* theta-Al₂O₃, Mg_Al center, charge +1, spin 1, on the Al site with 6 O at a mean 1.93 Å, about Cs symmetry, nucleus: Al with 4 O at 1.73 to 1.83 Å, 1.83 Å from the atom with the most spin, mean of 2 alike: r2SCAN on HSE06 geometries (remark: the isotropic part lacks core polarization) isotropic ²⁷Al hyperfine coupling a -10.1 MHz, axial ²⁷Al hyperfine coupling b (A∥ = a + 2b) 0.39 MHz
* monoclinic HfO₂ (P2₁/c, no. 14), Si_Hf–Y_Hf complex, charge 0, spin 1/2, about C1 symmetry, nucleus: Si with 5 O at 1.67 to 1.84 Å, part of the defect, 2.95 Å from the atom with the most spin: HSE06 (remark: a lower, rearranged state exists) net spin on the atom (in its Voronoi cell) -0.004 electrons, net s spin on the atom (in its PAW sphere) -0.002 electrons, net p spin on the atom (in its PAW sphere) -0.004 electrons
* 0°-aligned GaS bilayer with one layer shifting laterally from AbbA BccB to AbbA CaaC registry, biaxial strain of -4%, stacking sequence read from the bottom up, capital letters denote anions: LDA (remark: not checked against measurements; the LDA lacks long-range dispersion) interlayer binding energy 8.20 meV/Å²
* beta-Si3N4 (P63/m), Zn on Si's site, neutral, 2 unpaired electrons, averaged over directions: PBEsol (partly with r2SCAN force constants) + T-matrix and Boltzmann transport (remark: the same calculation in r2SCAN missed its lab check; leaves out scattering by the defect's spin or reorientation; may not be converged in the phonon mesh; this method makes the pure crystal's conductivity far too high; a defect's relative effect may be much too large; the force constants are rough; sensitive to a small gap between the defect's levels) threshold defect concentration (lowering the lattice thermal conductivity at 300 K by 10%) 2.5e+18 cm⁻³, threshold defect concentration (lowering the lattice thermal conductivity at 300 K by 50%) 3.6e+19 cm⁻³
* MeOH adsorbed on GaN(10-10), with one NH2 on each top Ga and one H on each top N, 1.01 intact molecules per nm²: r2SCAN+rVV10 deformation energy of the surface 0.22 eV, deformation energy of the adsorbate 0.09 eV, interaction energy of the deformed adsorbate and surface -0.99 eV, nonlocal dispersion term of the adsorption energy -0.17 eV, zero-point energy change on adsorption 0.03 eV, highest harmonic wavenumber of the adsorbate 3069 cm-1
* amorphous TiSi₂O₆ network, reaction Si-O + H2O → Si-OH + H-O of one molecule with one Si-O bond, at the transition state for a representative 1.61 Å Si–O bond, attacked Si coordinated by 4 O, leaving O by 1 Si and 1 Ti at 139° to the bond: r2SCAN+rVV10 (remark: a learned potential made the glass; other bonds change too; the attacked bond doesn't fully break; a higher saddle may lie on the way) Bader charge of the attacked Si 3.25 e, Bader charge of the leaving O -1.43 e, Bader charge of the molecule's O -1.42 e, Bader charge of the transferred H 0.69 e
* Nb4N3 (I4/mmm), Pd migration by the vacancy mechanism, on Nb's site, paired with a vacancy of Nb: r2SCAN Bader charge of Pd (in the lowest state) -0.48 e, magnetic moment of Pd (in the lowest state) 0 μB, relaxation volume (in the lowest state) -0.4 Å³, shortest Pd-N distance (in the lowest state) 2.48 Å, shortest Pd-Nb distance (in the lowest state) 2.63 Å
* zircon (ZrSiO₄), Wᵢ center, at the lowest point of the migration energy curve: PBEsol (remark: not checked against measurements) relaxation volume (charge +2, Fermi level at the valence band top) 12.9 Å³, relaxation volume (charge +2, Fermi level at the conduction band bottom) 21.2 Å³
* Q³ α-cristobalite SiO₂(101) surface (4.9 SiOH nm⁻²), band of the bend of CH bonded to two C and Hf (mixed with the C-C stretch of CH bonded to two C and Hf; the 3rd highest in wavenumber of 6 such; 4 modes per cell) at the reacting site after the step O-H* + HfCp2Cl2 → O-Hf(C5H5)2Cl* + HCl, lateral cell size 1.6 nm²: PBEsol (remark: not checked against measurements; the product may have lower forms; rough, from few k-points) infrared intensity (per cell, summed over both in-plane directions) 6.4 km/mol
* gas-phase ligand exchange Co(acac)2 + Si2H6 → CoH(acac) + CH3C(O)CHC(CH3)OSiH2SiH3, acac: acetylacetonate: PBE0-D3(BJ)//ωB97X-D3(BJ) (remark: not checked against measurements; the saddle lies below the separated products) activation enthalpy at 298 K (from separated reactants, quartet path) 72.6 kJ/mol
* Ni₂Al₃ (P3̄m1, no. 164), Nᵢ center, another low-energy site, N coordinated by 4 Al and 1 Ni, 1.58 Å from the closest ideal Ni lattice site: r2SCAN shortest N-Al distance 1.86 Å, shortest N-Ni distance 1.87 Å
* Si out-diffusion at the Pt(111) surface, Si_sub → Si_ads at 2.1 atoms nm⁻², minimum-energy sites, subsurface site taken within the first 2.15 Å: r2SCAN+rVV10 + harmonic transition-state theory on rescaled rev-vdW-DF2 geometries and vibrations (remark: not checked against measurements; metastable, as a structure with a displaced host atom lies lower; a lower route may have been missed; a lower minimum on the inner side makes the barrier from there higher; the saddle leads to a state with a displaced host atom) log10 of the rate constant in s⁻¹ (200 °C) 7.4, log10 of the rate constant in s⁻¹ (300 °C) 8.4, log10 of the rate constant in s⁻¹ (400 °C) 9.1
* amorphous indium-gallium oxide (1:1 In:Ga), O atom (bonded to 1 In and 2 Ga; 3.70 Å from the defect) at interstitial H (charge -1; as H on metal; nearest metals In at 1.8 Å, Ga at 2.9 Å, Ga at 3.0 Å, Ga at 3.2 Å and Ga at 3.3 Å): r2SCAN (remark: such values missed their lab check; a learned potential made the glass; usually not the lowest form at this charge) quadrupole coupling C_Q of ¹⁷O 3.85 MHz, field-gradient asymmetry η 0.72
* InN (P6₃mc, no. 186), WZ, [21̄1̄0] tension, other σij = 0: r2SCAN shortest In-N distance (among the unstrained crystal's neighbours, at the highest stress) 2.18 Å, longest In-N distance (among the unstrained crystal's neighbours, at the highest stress) 2.27 Å
* amorphous indium-gallium oxide (2:1 In:Ga), O atom (bonded to 2 In and 1 Ga; 3.66 Å from the defect) at an O vacancy (charge +2; the missing O was bonded to 3 In and 1 Ga; nearest metals Ga at 1.8 Å, In at 2.1 Å, In at 2.1 Å, In at 2.6 Å and Ga at 3.8 Å): r2SCAN (remark: such values missed their lab check; a learned potential made the glass; includes a lasting rearrangement of the glass) quadrupole coupling C_Q of ¹⁷O 5.51 MHz, field-gradient asymmetry η 0.53
* shorted capacitor of wurtzite AlN (0001) on Pt(111) and under Ti-ended TiN(111), 8 cation planes thick, fcc Pt and rock-salt TiN strained to fit the film, abrupt single-domain model, polarized away from the top interface: PBEsol with a finer k-mesh on r2SCAN+rVV10 geometries (remark: the same calculation in HSE06 missed its lab check) electron barrier (interface that the polarization points away from) 1.84 eV, electron barrier (interface that the polarization points toward) 3.01 eV, hole barrier (interface that the polarization points away from) 2.42 eV, hole barrier (interface that the polarization points toward) 1.25 eV